First-principles data

RPBE//r²SCAN+rVV10 predicts that the reaction Al(OH)2* + F* → Al vacancy + AlF(OH)2(g) at a top Al atom (originally bonded to 3 F and 3 O) on fluorinated α-Al2O3(0001), with 10.2 F per nm² (in a rebuilt form of the surface, 1.37 nm² cell) (remark: not checked against measurements; the surface has many rebuilt forms, and lower ones may exist) has a desorption energy of the etch product of 3.63 eV.

harmonic transition-state theory on rev-vdW-DF2 gives cyclo[CCCH₂CHCCHCHCH](ads) + O(ads) → cyclo[CCCHCHCCHCHCH](ads) + OH(ads) on Rh(100) (remark: this method missed its lab check on barriers) a log10 of the forward rate constant in s⁻¹ (200 °C, per site at unit coverages) of 2.0, a log10 of the forward rate constant in s⁻¹ (300 °C, per site at unit coverages) of 3.8, a log10 of the forward rate constant in s⁻¹ (400 °C, per site at unit coverages) of 5.1 and a log10 of the backward rate constant in s⁻¹ (300 °C, per site at unit coverages) of 4.6.

ωB97M-V/SMD//B3LYP-D4 predicts that the aqueous cleavage of the Si-Ge bond of Si(GeH3)3-GeH3 (a cluster model of SiGe) by water (helped by H3PO4) (3 further explicit waters, etchant at 1 mol/L, direct path with no adduct) (remark: this method missed its lab check; no saddle was found, so a constrained structure stands in for it) has an electronic energy of the first transition state relative to the separated reactants (Si-O forms, Si-Ge breaks and H transfer) of 84.9 kJ/mol.

HSE06 on r²SCAN geometries predicts that a Zn atom (bonded to 4 O; 3.87 Å from the defect) at interstitial H (charge -1; as a hydroxyl; nearest metals Zn at 2.6 Å, Zn at 2.7 Å, In at 2.7 Å, Ga at 3.0 Å and Zn at 3.2 Å) in In-Ga-Zn oxide (amorphous, 2:1:2 metal atomic ratio) (remark: such values missed their lab check; a learned potential made the glass; it may ionize in a larger cell; metals trap two of the electrons, and in HSE06 such forms are almost never as stable as charge +1; includes a lasting rearrangement of the glass) has a quadrupole coupling C_Q of ⁶⁷Zn of -21.9 MHz.